- 3C-SiC (F-43m), substitutional iron on the silicon site (Fe(Si)), 3C polytype, charge +2, spin 1, about Td symmetry, nucleus: Si with 4 C at 1.88 to 1.89 Å, 4.37 Å from the atom with the most spin, mean of 6 alike: DD-PBE0 on HSE06 geometries (remark: may be spin-contaminated) net spin on the atom (in its Voronoi cell) 0.000 electrons
- S diffusion along the Σ5 (310)[001] symmetric tilt grain boundary in fcc Ir: PBEsol (remark: the same calculation in r2SCAN missed its lab check) migration barrier of the S interstitial or interstitialcy (along [001]) 1.49 eV, migration barrier of the S interstitial or interstitialcy (along [1-30]) 1.43 eV